Simulation summary

Within PET-OMat-S (machine-learned potential), Co₂Pt₃Ni₃ [Pmmm] is found to have a volume of 12.8 Å³ per atom.
Within DFT (PBE), Sb₃AlAs₂P₂ [Pm] (superlattice with a 2 + 2 repeat) is found to have a density of 5.207 g/cm³, a mean distance to the nearest neighbour of 2.560 Å, a lattice constant a of 4.347 Å, a lattice constant b of 11.09 Å, a lattice constant c of 7.992 Å and a β of the conventional cell of 90.08 °.
Within Tersoff (force field), ordered Si₀.₅Ge₀.₅ [Pmma] (superlattice with a 4 + 4 repeat) is found to have a volume of 21.3 Å³ per atom.
Within DFT (PBEsol), Pb₂Sn₂TeSSe₂ [P4/mmm] (superlattice with a 1 + 1 repeat) is found to have an elastic constant C44 of 15.38 GPa, a Poisson's ratio (Hill average) of 0.277, a longitudinal speed of sound in a polycrystal of 3.537 km/s, a transverse speed of sound in a polycrystal of 1.964 km/s and an elastic Debye temperature of 214.6 K.
Within PBE+D3(BJ), a two-dimensional (2D) nanosheet of MoS₂ is found to have an energy of formation of -0.93 eV per atom.
Within HSEsol, a two-dimensional (2D) nanosheet of ZrSeTe (bilayer, 0° twist, Te at the hollow site) is found to have a calculated smallest direct gap of 0.974 eV.
FePtPdNi [Pmmm] was studied in MACE-MPA-0 (machine-learned potential), where its shear modulus (Hill average) equals 83.22 GPa and its Young's modulus (Hill average) equals 218.3 GPa.
Within DFT-LDA, a two-dimensional (2D) nanosheet of WS₂ (two monolayers stacked with a 180° twist, sulfur above sulfur) is found to have an electron affinity of 4.15 eV.
rutile VO₂ [P4₂/mnm] was studied in r2SCAN meta-GGA, where its net moment equals 0.33 μB per atom.
PbFCl-type BaFBr was studied in GLLB-SC, where its hole mass (harmonic mean over directions) equals 1.240 m_e.
ThNCl [P4/nmm] was studied in DFT (PBEsol), where its bulk modulus equals 94 GPa.
Within DFT (PBE), Ti6BSi2 [P-62m] is found to have an energy of formation of -0.66 eV per atom.